DFT results

HISS gives a near-interface carbon interstitial in SiO2/4H-SiC(1-100) (1.0 Å into the amorphous SiO2 from interface 2, bonded to 1 C + 1 O at charge +2, bonded to 1 C + 1 O + 1 Si at charge -2) (remark: one site in one model; shallow levels aren't counted; includes a wider rearrangement of the stack; the defect moves or rebonds away from this site) a stable charge state q at E_F = E_V (4H-SiC) of 2 e and an equilibrium charge state at E_F = E_C in 4H-SiC of 0.00 e.